When an O atom (bonded to 2 In and 1 Ga; 3.73 Å from the defect) at an O vacancy (charge 0; the missing O was bonded to 2 In and 1 Ga; nearest metals Ga at 1.5 Å, In at 1.8 Å, In at 2.3 Å, Ga at 3.4 Å and Ga at 3.4 Å) in amorphous In-Ga oxide (In:Ga = 1:2) is calculated with r²SCAN (remark: not checked against measurements; a learned potential made the glass; with the core hole its sign may differ), the O 1s BE shift (initial state only) vs. mean O BE of the defect-free film is -0.61 eV and the O 1s BE shift (initial state only, same atom, defective minus pristine) is 0.02 eV. We ran r²SCAN on an O atom (neighbours Zn at 1.90 Å (which has 4 O), In at 2.14 Å (5 O), In at 2.17 Å (6 O), In at 2.48 Å (7 O); 3.91 Å from the defect) at an O vacancy holding one H (charge -1; as H on metal; the missing O was bonded to 3 In; nearest metals In at 1.9 Å, In at 2.0 Å, In at 3.4 Å, In at 3.5 Å and Zn at 3.5 Å) in non-crystalline In-Zn oxide of metal composition In:Zn = 5:1 (remark: not checked against measurements; a learned potential made the glass; it may ionize in a larger cell; metals trap two of the electrons, and in HSE06 such forms are almost never as stable as charge +1; without the cell's charged background, about 0.2 eV higher per unit of positive charge; with the core hole its sign may differ) and found that its O 1s BE shift (initial state only) vs. mean O BE of the defect-free film is -0.71 eV and its O 1s BE shift (initial state only, same atom, defective minus pristine) is -0.99 eV. When an O atom (bonded to 2 Ga and 1 Zn; 3.68 Å from the defect) at interstitial H (charge -1; as a hydroxyl; nearest metals Zn at 2.3 Å, Zn at 2.4 Å, Zn at 2.4 Å, Zn at 2.7 Å and Ga at 2.9 Å) in non-crystalline Ga-Zn oxide of metal composition Ga:Zn = 1:2 is calculated with r²SCAN (remark: not checked against measurements; a learned potential made the glass; it may ionize in a larger cell; metals trap two of the electrons, and in HSE06 such forms are almost never as stable as charge +1; includes a lasting rearrangement of the glass; without the cell's charged background, about 0.2 eV higher per unit of positive charge; with the core hole its sign may differ), the O 1s BE shift (initial state only) vs. mean O BE of the defect-free film is -0.04 eV and the O 1s BE shift (initial state only, same atom, defective minus pristine) is -0.07 eV. When an O atom (bonded to 3 In and 1 Zn; 2.63 Å from the defect) at an O vacancy holding one H (charge -1; as H on metal; the missing O was bonded to 4 In; nearest metals In at 1.7 Å, In at 1.9 Å, In at 2.6 Å, In at 2.6 Å and In at 4.0 Å) in amorphous In-Ga-Zn oxide (In:Ga:Zn = 10:1:1) is calculated with r²SCAN (remark: not checked against measurements; a learned potential made the glass; it may ionize in a larger cell; metals trap two of the electrons, and in HSE06 such forms are almost never as stable as charge +1; without the cell's charged background, about 0.2 eV higher per unit of positive charge; with the core hole its sign may differ), the O 1s BE shift (initial state only) vs. mean O BE of the defect-free film is 0.04 eV and the O 1s BE shift (initial state only, same atom, defective minus pristine) is -0.39 eV. When an O atom (bonded to 2 In and 2 Zn; 2.98 Å from the defect) at interstitial H (charge +1; as a hydroxyl; nearest metals Zn at 2.4 Å, Zn at 2.4 Å, Zn at 2.5 Å, Zn at 2.6 Å and Zn at 2.7 Å) in amorphous In-Zn oxide (In:Zn = 1:5) is calculated with r²SCAN (remark: not checked against measurements; a learned potential made the glass; includes a lasting rearrangement of the glass; without the cell's charged background, about 0.2 eV higher per unit of positive charge; with the core hole its sign may differ), the O 1s BE shift (initial state only) vs. mean O BE of the defect-free film is 0.03 eV and the O 1s BE shift (initial state only, same atom, defective minus pristine) is -0.17 eV. We ran r²SCAN on an O atom (bonded to 2 In and 1 Ga; 2.47 Å from the defect) at an O vacancy holding two H (charge 0; as two H on metals; the missing O was bonded to 3 In and 1 Zn; nearest metals In at 2.0 Å, Zn at 2.3 Å, In at 2.5 Å, In at 2.5 Å and Zn at 2.6 Å) in amorphous oxide with a metal composition of In:Ga:Zn = 2:1:3 (remark: not checked against measurements; a learned potential made the glass; with the core hole its sign may differ) and found that its O 1s BE shift (initial state only) vs. mean O BE of the defect-free film is 0.06 eV and its O 1s BE shift (initial state only, same atom, defective minus pristine) is 0.01 eV. We ran r²SCAN on an O atom (neighbours Zn at 1.92 Å (which has 4 O), Zn at 1.95 Å (4 O), Zn at 1.96 Å (4 O), In at 2.13 Å (5 O)) in amorphous oxide with a metal composition of In:Ga:Zn = 2:1:2 (defect-free, quenched sample 5) (remark: not checked against measurements; a learned potential made the glass) and found that its O 1s BE shift (initial state only) vs. mean O BE of the defect-free film is -0.43 eV. We ran r²SCAN on an O atom (bonded to 3 In and 1 Ga; 3.66 Å from the defect) (the higher in shift of 2 such) at an O vacancy (charge +2; the missing O was bonded to 4 In; nearest metals In at 2.2 Å, In at 2.6 Å, In at 2.7 Å, In at 3.1 Å and In at 3.6 Å) in amorphous In-Ga-Zn oxide (In:Ga:Zn = 3:1:1) (remark: not checked against measurements; a learned potential made the glass; without the cell's charged background, about 0.2 eV higher per unit of positive charge; with the core hole its sign may differ) and found that its O 1s BE shift (initial state only) vs. mean O BE of the defect-free film is 0.26 eV and its O 1s BE shift (initial state only, same atom, defective minus pristine) is -0.29 eV. When an O atom (bonded to 1 Ga and 3 Zn; 3.64 Å from the defect) at interstitial H (charge +1; as a hydroxyl; nearest metals Ga at 2.5 Å, Zn at 2.6 Å, Zn at 2.9 Å, Zn at 2.9 Å and Zn at 3.0 Å) in non-crystalline Ga-Zn oxide of metal composition Ga:Zn = 1:5 is calculated with r²SCAN (remark: not checked against measurements; a learned potential made the glass; without the cell's charged background, about 0.2 eV higher per unit of positive charge; with the core hole its sign may differ), the O 1s BE shift (initial state only) vs. mean O BE of the defect-free film is 0.56 eV and the O 1s BE shift (initial state only, same atom, defective minus pristine) is 0.34 eV. We ran r²SCAN on an O atom (neighbours Ga at 1.87 Å (which has 3 O), Ga at 1.88 Å (5 O), Ga at 1.98 Å (5 O); 3.06 Å from the defect) at an O vacancy (charge 0; the missing O was bonded to 3 Ga; nearest metals Ga at 1.4 Å, Ga at 1.6 Å, Ga at 2.0 Å, Zn at 3.4 Å and Ga at 3.5 Å) in non-crystalline Ga-Zn oxide of metal composition Ga:Zn = 2:1 (remark: not checked against measurements; a learned potential made the glass; with the core hole its sign may differ) and found that its O 1s BE shift (initial state only) vs. mean O BE of the defect-free film is -0.40 eV and its O 1s BE shift (initial state only, same atom, defective minus pristine) is -0.41 eV. We ran r²SCAN on an O atom (bonded to 3 Ga; 1.64 Å from the defect) at an O vacancy (charge +2; the missing O was bonded to 3 Ga; nearest metals Ga at 1.6 Å, Ga at 2.1 Å, Ga at 2.2 Å, Ga at 3.1 Å and Ga at 3.3 Å) in a-Ga2O3 (remark: not checked against measurements; a learned potential made the glass; includes a lasting rearrangement of the glass; without the cell's charged background, about 0.2 eV higher per unit of positive charge; with the core hole its sign may differ) and found that its O 1s BE shift (initial state only) vs. mean O BE of the defect-free film is 0.18 eV and its O 1s BE shift (initial state only, same atom, defective minus pristine) is -0.11 eV. When an O atom (bonded to 2 Ga and 1 Zn; 3.24 Å from the defect) at an O vacancy holding one H (charge +1; as H on metal; the missing O was bonded to 3 Ga; nearest metals Ga at 1.7 Å, Ga at 2.7 Å, Ga at 2.8 Å, Ga at 3.1 Å and Ga at 3.4 Å) in non-crystalline Ga-Zn oxide of metal composition Ga:Zn = 5:1 is calculated with r²SCAN (remark: not checked against measurements; a learned potential made the glass; without the cell's charged background, about 0.2 eV higher per unit of positive charge; with the core hole its sign may differ), the O 1s BE shift (initial state only) vs. mean O BE of the defect-free film is -0.02 eV and the O 1s BE shift (initial state only, same atom, defective minus pristine) is 0.08 eV. When an O atom (bonded to 2 In and 1 Ga; 3.08 Å from the defect) at an O vacancy holding one H (charge -1; as H on metal; the missing O was bonded to 1 In, 1 Ga and 2 Zn; nearest metals Zn at 1.5 Å, Ga at 1.7 Å, Zn at 2.0 Å, In at 2.6 Å and Ga at 3.5 Å) in amorphous oxide with a metal composition of In:Ga:Zn = 1:3:6 is calculated with r²SCAN (remark: not checked against measurements; a learned potential made the glass; metals trap two of the electrons, and in HSE06 such forms are almost never as stable as charge +1; without the cell's charged background, about 0.2 eV higher per unit of positive charge; with the core hole its sign may differ), the O 1s BE shift (initial state only) vs. mean O BE of the defect-free film is -0.28 eV and the O 1s BE shift (initial state only, same atom, defective minus pristine) is -0.03 eV. When an O atom (neighbours In at 2.13 Å (which has 6 O), In at 2.13 Å (6 O), In at 2.14 Å (5 O), In at 2.45 Å (6 O)) in non-crystalline In-Ga oxide of metal composition In:Ga = 2:1 (defect-free, quenched sample 7) is calculated with r²SCAN (remark: not checked against measurements; a learned potential made the glass), the O 1s BE shift (initial state only) vs. mean O BE of the defect-free film is 0.01 eV. We ran r²SCAN on an O atom (bonded to 4 In; 3.63 Å from the defect) at an O vacancy holding two H (charge +2; as one H on metal and a hydroxyl; the missing O was bonded to 4 In; nearest metals In at 2.1 Å, In at 2.1 Å, In at 2.4 Å, In at 2.6 Å and In at 3.5 Å) in a-In2O3 (remark: not checked against measurements; a learned potential made the glass; without the cell's charged background, about 0.2 eV higher per unit of positive charge; with the core hole its sign may differ) and found that its O 1s BE shift (initial state only) vs. mean O BE of the defect-free film is -0.04 eV and its O 1s BE shift (initial state only, same atom, defective minus pristine) is 0.01 eV. When an O atom (bonded to 1 In, 1 Ga and 1 Zn; 3.31 Å from the defect) at an O vacancy (charge +2; the missing O was bonded to 1 In, 1 Ga and 1 Zn; nearest metals In at 2.2 Å, Ga at 2.5 Å, Zn at 2.7 Å, Zn at 2.7 Å and In at 3.5 Å) in amorphous In-Ga-Zn oxide (In:Ga:Zn = 3:2:1) is calculated with r²SCAN (remark: not checked against measurements; a learned potential made the glass; without the cell's charged background, about 0.2 eV higher per unit of positive charge; with the core hole its sign may differ), the O 1s BE shift (initial state only) vs. mean O BE of the defect-free film is 0.25 eV and the O 1s BE shift (initial state only, same atom, defective minus pristine) is -0.04 eV. We ran r²SCAN on an O atom (bonded to 2 Ga and 2 Zn; to 1 In, 2 Ga and 1 Zn without the defect; 3.08 Å from the defect) at interstitial H (charge -1; as H on metal; nearest metals In at 1.8 Å, In at 2.3 Å, Ga at 2.4 Å, Ga at 2.7 Å and Ga at 3.1 Å) in amorphous In-Ga-Zn oxide (In:Ga:Zn = 1:3:2) (remark: not checked against measurements; a learned potential made the glass; usually not the lowest form at this charge; includes a lasting rearrangement of the glass; without the cell's charged background, about 0.2 eV higher per unit of positive charge; with the core hole its sign may differ) and found that its O 1s BE shift (initial state only) vs. mean O BE of the defect-free film is -0.26 eV and its O 1s BE shift (initial state only, same atom, defective minus pristine) is -0.12 eV. We ran r²SCAN on an O atom (bonded to 2 In and 1 Ga; 3.56 Å from the defect) at an O vacancy (charge +2; the missing O was bonded to 4 In; nearest metals In at 2.1 Å, In at 2.2 Å, In at 2.2 Å, In at 2.2 Å and Ga at 3.4 Å) in non-crystalline In-Ga oxide of metal composition In:Ga = 1:1 (remark: not checked against measurements; a learned potential made the glass; without the cell's charged background, about 0.2 eV higher per unit of positive charge; with the core hole its sign may differ) and found that its O 1s BE shift (initial state only) vs. mean O BE of the defect-free film is 0.12 eV and its O 1s BE shift (initial state only, same atom, defective minus pristine) is 0.38 eV. When an O atom (bonded to 1 In, 1 Ga and 1 Zn; 3.92 Å from the defect) at interstitial H (charge +1; as a hydroxyl; nearest metals Ga at 2.4 Å, Zn at 2.6 Å, In at 2.7 Å, Ga at 3.2 Å and Zn at 3.3 Å) in reduced-density amorphous InGaZnO4 (ρ = 4.75 g cm⁻³) is calculated with r²SCAN (remark: not checked against measurements; a learned potential made the glass; includes a lasting rearrangement of the glass; without the cell's charged background, about 0.2 eV higher per unit of positive charge; with the core hole its sign may differ), the O 1s BE shift (initial state only) vs. mean O BE of the defect-free film is -0.22 eV and the O 1s BE shift (initial state only, same atom, defective minus pristine) is 0.01 eV. When an O atom (bonded to 1 In and 2 Ga; to 3 Ga without the defect; 3.52 Å from the defect) at an O vacancy holding two H (charge +2; as one H on metal and a hydroxyl; the missing O was bonded to 3 Ga; nearest metals Ga at 1.8 Å, Ga at 2.1 Å, Ga at 2.1 Å, Ga at 3.1 Å and Ga at 3.6 Å) in non-crystalline In-Ga oxide of metal composition In:Ga = 1:5 is calculated with r²SCAN (remark: not checked against measurements; a learned potential made the glass; without the cell's charged background, about 0.2 eV higher per unit of positive charge; with the core hole its sign may differ), the O 1s BE shift (initial state only) vs. mean O BE of the defect-free film is 0.00 eV and the O 1s BE shift (initial state only, same atom, defective minus pristine) is -0.07 eV. When an O atom (bonded to 1 In, 2 Ga and 1 Zn; 3.93 Å from the defect) at interstitial H (charge +1; as a hydroxyl; nearest metals Ga at 2.4 Å, Ga at 2.5 Å, Zn at 2.9 Å, In at 3.1 Å and Ga at 3.2 Å) in amorphous oxide with a metal composition of In:Ga:Zn = 1:2:1 is calculated with r²SCAN (remark: not checked against measurements; a learned potential made the glass; without the cell's charged background, about 0.2 eV higher per unit of positive charge; with the core hole its sign may differ), the O 1s BE shift (initial state only) vs. mean O BE of the defect-free film is 0.12 eV and the O 1s BE shift (initial state only, same atom, defective minus pristine) is 0.03 eV. When an O atom (bonded to 1 In and 2 Ga; 3.86 Å from the defect) at interstitial H (charge +1; as a hydroxyl; nearest metals Ga at 2.4 Å, Ga at 2.4 Å, Ga at 2.7 Å, In at 3.1 Å and Ga at 3.1 Å) in amorphous oxide with a metal composition of In:Ga:Zn = 1:4:1 is calculated with r²SCAN (remark: not checked against measurements; a learned potential made the glass; without the cell's charged background, about 0.2 eV higher per unit of positive charge; with the core hole its sign may differ), the O 1s BE shift (initial state only) vs. mean O BE of the defect-free film is 0.32 eV and the O 1s BE shift (initial state only, same atom, defective minus pristine) is 0.26 eV. We ran r²SCAN on an O atom (bonded to 2 Ga and 1 Zn; 3.54 Å from the defect) at an O vacancy with one H 2.5 Å away (charge -1; as H on metal; the missing O was bonded to 1 Ga and 2 Zn; the metals nearest to the vacant site are Ga at 1.6 Å, Zn at 1.7 Å, Zn at 2.2 Å, Ga at 2.9 Å and Ga at 3.3 Å) in non-crystalline Ga-Zn oxide of metal composition Ga:Zn = 1:1 (remark: not checked against measurements; a learned potential made the glass; metals trap two of the electrons; without the cell's charged background, about 0.2 eV higher per unit of positive charge; with the core hole its sign may differ) and found that its O 1s BE shift (initial state only) vs. mean O BE of the defect-free film is -0.17 eV and its O 1s BE shift (initial state only, same atom, defective minus pristine) is -0.07 eV. We ran r²SCAN on an O atom (bonded to 1 In and 3 Zn; to 4 Zn without the defect; 2.43 Å from the defect) at an O vacancy (charge +2; the missing O was bonded to 2 In and 1 Zn; nearest metals In at 2.4 Å, In at 2.4 Å, Zn at 2.7 Å, Zn at 3.0 Å and Zn at 3.4 Å) in amorphous In-Zn oxide (In:Zn = 1:3) (remark: not checked against measurements; a learned potential made the glass; without the cell's charged background, about 0.2 eV higher per unit of positive charge; with the core hole its sign may differ) and found that its O 1s BE shift (initial state only) vs. mean O BE of the defect-free film is 0.05 eV and its O 1s BE shift (initial state only, same atom, defective minus pristine) is 0.20 eV. We ran r²SCAN on an O atom (bonded to 1 In and 3 Zn; 2.74 Å from the defect) at interstitial H (charge -1; as H on metal; nearest metals Zn at 1.6 Å, In at 2.2 Å, Zn at 2.4 Å, In at 3.1 Å and Zn at 3.1 Å) in non-crystalline In-Zn oxide of metal composition In:Zn = 1:2 (remark: not checked against measurements; a learned potential made the glass; usually not the lowest form at this charge; without the cell's charged background, about 0.2 eV higher per unit of positive charge; with the core hole its sign may differ) and found that its O 1s BE shift (initial state only) vs. mean O BE of the defect-free film is 0.37 eV and its O 1s BE shift (initial state only, same atom, defective minus pristine) is -0.01 eV. When an O atom (bonded to 1 In and 2 Ga; 2.65 Å from the defect) at an O vacancy holding one H (charge -1; as H on metal; the missing O was bonded to 1 In and 2 Zn; nearest metals Zn at 1.8 Å, In at 1.9 Å, Zn at 1.9 Å, In at 3.1 Å and Ga at 3.5 Å) in amorphous oxide with a metal composition of In:Ga:Zn = 3:1:2 is calculated with r²SCAN (remark: not checked against measurements; a learned potential made the glass; it may ionize in a larger cell; metals trap two of the electrons, and in HSE06 such forms are almost never as stable as charge +1; without the cell's charged background, about 0.2 eV higher per unit of positive charge; with the core hole its sign may differ), the O 1s BE shift (initial state only) vs. mean O BE of the defect-free film is 0.48 eV and the O 1s BE shift (initial state only, same atom, defective minus pristine) is -0.27 eV. When an O atom (bonded to 3 In; 2.77 Å from the defect) at an O vacancy (charge +2; the missing O was bonded to 3 In and 1 Zn; nearest metals In at 2.3 Å, In at 2.3 Å, In at 2.6 Å, Zn at 2.7 Å and In at 3.3 Å) in non-crystalline In-Zn oxide of metal composition In:Zn = 2:1 is calculated with r²SCAN (remark: not checked against measurements; a learned potential made the glass; includes a lasting rearrangement of the glass; without the cell's charged background, about 0.2 eV higher per unit of positive charge; with the core hole its sign may differ), the O 1s BE shift (initial state only) vs. mean O BE of the defect-free film is 0.09 eV and the O 1s BE shift (initial state only, same atom, defective minus pristine) is 0.19 eV. When an O atom (bonded to 1 In and 3 Zn; 3.63 Å from the defect) at an O vacancy (charge 0; the missing O was bonded to 1 In, 1 Ga and 2 Zn; nearest metals Zn at 1.8 Å, In at 1.9 Å, Zn at 1.9 Å, Ga at 2.5 Å and Zn at 3.4 Å) in amorphous oxide with a metal composition of In:Ga:Zn = 1:1:2 is calculated with r²SCAN (remark: not checked against measurements; a learned potential made the glass; with the core hole its sign may differ), the O 1s BE shift (initial state only) vs. mean O BE of the defect-free film is -0.31 eV and the O 1s BE shift (initial state only, same atom, defective minus pristine) is -0.03 eV. We ran r²SCAN on an O atom (bonded to 3 In and 1 Zn; 3.20 Å from the defect) at an O vacancy (charge +2; the missing O was bonded to 1 In, 2 Ga and 1 Zn; nearest metals Ga at 2.1 Å, Ga at 2.3 Å, In at 2.7 Å, Ga at 3.0 Å and Zn at 3.0 Å) in amorphous oxide with a metal composition of In:Ga:Zn = 2:1:1 (remark: not checked against measurements; a learned potential made the glass; includes a lasting rearrangement of the glass; without the cell's charged background, about 0.2 eV higher per unit of positive charge; with the core hole its sign may differ) and found that its O 1s BE shift (initial state only) vs. mean O BE of the defect-free film is -0.21 eV and its O 1s BE shift (initial state only, same atom, defective minus pristine) is 0.04 eV. We ran r²SCAN on an O atom (bonded to 3 In; 3.65 Å from the defect) at interstitial H (charge +1; as a hydroxyl; nearest metals In at 2.6 Å, Zn at 2.7 Å, In at 2.8 Å, In at 2.8 Å and Ga at 2.9 Å) in amorphous In-Ga-Zn oxide (In:Ga:Zn = 5:1:6) (remark: not checked against measurements; a learned potential made the glass; without the cell's charged background, about 0.2 eV higher per unit of positive charge; with the core hole its sign may differ) and found that its O 1s BE shift (initial state only) vs. mean O BE of the defect-free film is -0.09 eV and its O 1s BE shift (initial state only, same atom, defective minus pristine) is 0.02 eV. When an O atom (bonded to 1 In, 2 Ga and 1 Zn; 2.96 Å from the defect) at an O vacancy (charge 0; the missing O was bonded to 1 In and 2 Ga; nearest metals Ga at 1.7 Å, Ga at 1.8 Å, In at 2.6 Å, In at 3.2 Å and Zn at 3.5 Å) in amorphous oxide with a metal composition of In:Ga:Zn = 2:3:1 is calculated with r²SCAN (remark: not checked against measurements; a learned potential made the glass; with the core hole its sign may differ), the O 1s BE shift (initial state only) vs. mean O BE of the defect-free film is 0.85 eV and the O 1s BE shift (initial state only, same atom, defective minus pristine) is -0.15 eV. We ran r²SCAN on an O atom (bonded to 3 In and 1 Zn; 3.36 Å from the defect) at interstitial H (charge +1; as a hydroxyl; nearest metals Zn at 2.5 Å, In at 2.6 Å, In at 2.6 Å, In at 3.3 Å and Zn at 3.4 Å) in amorphous oxide with a metal composition of In:Ga:Zn = 4:1:1 (remark: not checked against measurements; a learned potential made the glass; without the cell's charged background, about 0.2 eV higher per unit of positive charge; with the core hole its sign may differ) and found that its O 1s BE shift (initial state only) vs. mean O BE of the defect-free film is 0.32 eV and its O 1s BE shift (initial state only, same atom, defective minus pristine) is 0.04 eV.